Zn3SeS2 (Cc) / an independent-particle absorption spectrum (r2SCAN+rVV10, shifted to G0W0's gap) / Abbe number Vd 19.8 / optical absorption edge taken at α = 1 μm⁻¹ 3.41 eV / long-wavelength birefringence in the independent-particle approximation 0.000 / spread in the absorption edge across light polarizations 0.04 eV / static refractive index in the independent-particle approximation 2.31 / high-frequency dielectric constant ε∞ in the independent-particle approximation 5.34
Y3In2Ga3O12 (Ia-3d) / r2SCAN with independent particles and HSE06's gap / Abbe number Vd 42.4
Pb2Ti3O8 (C2/m) / r2SCAN with independent particles and HSE06's gap / Abbe number Vd 18.4 / spread in the absorption edge across light polarizations 0.20 eV / high-frequency dielectric constant ε∞ in the independent-particle approximation 5.06 / maximum theoretical power conversion efficiency (PCE) of a solar absorber layer 500 nm thick 0.5 % / optical absorption coefficient α at 589 nm 0.00 per μm
orthorhombic AsBr2Li5S4 (Amm2, No. 38) / r2SCAN with independent particles and HSE06's gap / Abbe number Vd 19.2 / spread in the absorption edge across light polarizations 0.13 eV / high-frequency dielectric constant ε∞ in the independent-particle approximation 4.12 / maximum theoretical power conversion efficiency (PCE) of a solar absorber layer 500 nm thick 1.3 % / optical absorption coefficient α at 589 nm 0.00 per μm
Rb2LiNbS4 (Fddd) / r2SCAN+rVV10 with independent particles and HSE06's gap / Abbe number Vd 12.4 / spread in the absorption edge across light polarizations 0.42 eV / high-frequency dielectric constant ε∞ in the independent-particle approximation 4.23 / maximum theoretical power conversion efficiency (PCE) of a solar absorber layer 500 nm thick 1.5 % / optical absorption coefficient α at 589 nm 0.00 per μm